Computed values

We ran DFT-r2SCAN on KCr5Se8 (C2/m) and found that its highest spin magnetic moment among all atomic sites is 3.069 Bohr magnetons. When RuPt2Al4(0001) surface (R-3m) (13.7 Å film) is calculated with MS-PBEl, the work function Φ is 4.6 eV. When neutral Sb on the P site in In6P2As3Sb (P2/m) (24-atom cell, from the pure elements) is calculated with DFT-r2SCAN, the defect formation energy is 0.1 eV. We ran MACE-MPA-0+D3(BJ) (machine-learned potential) on the (10-10) surface of InGaO2 (R-3m) (3.5 Å film) and found that its surface energy γ is 1.1 J m⁻². When a film, in (110) orientation, of SrTiF6 (about 9 Å thick (on the ordered crystal's own axes), with H for the outermost F) is calculated with DFT-HSE06, the calculated band gap is 1.0 eV. When AgCd2GaSe4 (I-42m) is calculated with MACE-MPA-0 (machine-learned potential), the frequency of the lowest Γ-point optical mode (negative values denote imaginary frequencies) is 33.27 1/cm. We ran HISS on MnNi3(0001) surface (P6_3/mmc) (6.1 Å film) and found that its calculated band gap is 0.0 eV. In the lab, bulk MnNi3 (ordered fcc, Pm-3m) shows a band gap of 0 eV (metallic, no gap). When the (10-10) surface of ScAl5N6 (P31m) (9.6 Å film) is calculated with GW (G0W0@r2SCAN), the calculated band gap is 4.9 eV. We ran r2SCAN0 on a neutral Zn vacancy in Hg2ZnO3 (Cmc21) (36-atom cell) and found that its calculated largest gap near E_F is 1.083 eV, its calculated gap between the highest occupied and lowest unoccupied levels is 1.083 eV and its highest spin magnetic moment among all atomic sites is 0.709 Bohr magnetons. We ran vdW-DF-C09 on MgYTl (P-62m) and found that its electronic density of states near the Fermi level (within about 0.2 eV) is 0.224 states/eV per atom. We ran DFT-r2SCAN on a neutral Al monovacancy in Pt5Al (P-62m) (36-atom cell) and found that its electronic density of states near the Fermi level (within about 0.4 eV) is 1.046 states/eV per atom. When a Sn substitutional on P in CuAl3P2Se2 (P-4m2) (1 in 8) is calculated with N12 (remark: doubtful: it includes the strain energy of another functional's geometry), the substitution energy E_sub is 2.9 eV. When a Mo substitutional on Sn in SnS2 (Fd-3m) (1 in 16) is calculated with DD-PBE0, the calculated largest gap near E_F is 1.232 eV, the calculated gap between the highest occupied and lowest unoccupied levels is 1.232 eV, the net spin magnetisation per cell is 2 Bohr magnetons and the highest spin magnetic moment among all atomic sites is 1.549 Bohr magnetons. When undoped SnS2 (berndtite, P-3m1) is measured, the band gap is 2.1 eV. We ran r2SCAN+D3(BJ)-ATM on a neutral Hg-on-Se antisite in HgZnSe2 (P-4m2) (32-atom cell, from the pure elements) (remark: doubtful: it includes the strain energy of another functional's geometry) and found that its defect formation energy is 2.3 eV. We ran PET-MAD-S 1.6 (machine-learned potential) on Ir5Rh4 (I4/mmm) and found that its Voigt–Reuss–Hill shear modulus is 176.1 GPa, its E_Hill is 435.5 GPa, its elastic tensor component C11 is 529.4 GPa, its elastic tensor component C12 is 118.4 GPa, its elastic tensor component C13 is 180.1 GPa and its elastic tensor component C33 is 463.2 GPa. When a neutral Pd monovacancy (site 1 of 3) in Ca2MgPd4Sb3 (P-4m2) (30-atom cell, from the pure elements) is calculated with DFT-r2SCAN, the defect formation energy is 1.1 eV. When Cd4HgS4Te(100) surface (Imm2) (4.2 Å film) is calculated with DFT-PBEsol, the IP is 5.3 eV. We ran DFT-r2SCAN on a neutral Te monovacancy (site 3 of 3) in Cd2Zn4S3Te3 (P3m1) (48-atom cell, from the pure elements) and found that its defect formation energy is 3.5 eV. When the (110) surface of Mo2C (Pbcn) (7.4 Å film) is calculated with DFT-PBEsol, the work function Φ is 3.8 eV. Experiment gives Mo2C (phase not stated) a work function of 4.74 eV. When CaMg2Y3 (P4/mmm) is calculated with DFT-PBEsol, the calculated band gap is 0.0 eV. When CoAl (P2_13) is calculated with DFT-HSE06, the calculated band gap is 0.5 eV. In experiments on CoAl (Pm-3m), the band gap is 0 eV (metallic, no gap). We ran DFT (LDA) on Te substituting for Se in Zr2Se (P63/mmc) (1 in 8) and found that its electronic density of states near the Fermi level (within about 0.4 eV) is 0.626 states/eV per atom. We ran r2SCAN+rVV10 on HfTa5Mo4(110) surface (P4/mmm) (9.1 Å film) and found that its electronic density of states near the Fermi level (within about 0.2 eV) is 0.769 states/eV per atom. When an ultrathin sheet of Zr3NbSe8 (R-3m) (1 layer) is calculated with TM (remark: doubtful: it includes the strain energy of another functional's geometry), the formation energy from the elements is -1.2 eV per atom. We ran DFT (LDA) on a neutral O interstitial in La7Bi2SbN2 (I4/mmm) (24-atom cell) and found that its electronic density of states near the Fermi level (within about 0.4 eV) is 0.616 states/eV per atom. We ran BLYP on neutral Zn on the Hf site in Hf4CuZn (P4/mcc) (24-atom cell) and found that its electronic density of states near the Fermi level (within about 0.4 eV) is 1.030 states/eV per atom. When a sheet of Li2OsCl6 (R-3) (2 layers) is calculated with r2SCAN+rVV10, the cleaving energy is 0.2 J m⁻². We ran vdW-DF-cx on a Co substitutional on Ge in stannite-type Cu2ZnGeTe4 (1 in 4) (remark: doubtful: it includes the strain energy of another functional's geometry) and found that its substitution energy E_sub is 1.2 eV. We ran WC on an I substitutional on Te in Cu2SiTe4 (I-42m) (12.5% I) and found that its electronic density of states near the Fermi level (within about 0.4 eV) is 0.539 states/eV per atom. We ran TASK on GeBi2Se4 (R3m) and found that its direction-averaged hole mass m_h (harmonic mean) is 0.904 m₀. When Zr2WSi2 (P4/mbm) is calculated with OFR2 (remark: doubtful: it includes the strain energy of another functional's geometry), the formation energy from the elements is -0.7 eV per atom. We ran r2SCAN+D3(BJ) on a Ti substitutional on Zr in Cs2ZrO3 (Cmcm) (1 in 6) and found that its substitution energy E_sub is 0.5 eV.